Fe$_{2}$PtMn (I4/mmm, tetragonal) by PBE (remark: not the ground state) → net magnetization 2.32 μ_B/atom
HfZr2Ti2N5 (R3m) by PET-OMAD-S (machine-learned potential) → average volume per atom 10.7 Å³ per atom
novgorodovaite (CaCH$_{2}$O$_{3}$Cl), under biaxial strain of -1% in the (001) plane by r2SCAN → maximum first-shell bond length around calcium 2.483 angstrom, strain along the (001) plane normal 0.815 %
NbAsO$_{5}$ (P4/nmm, tetragonal) by PBEsol → average volume per atom 13.0 Å³ per atom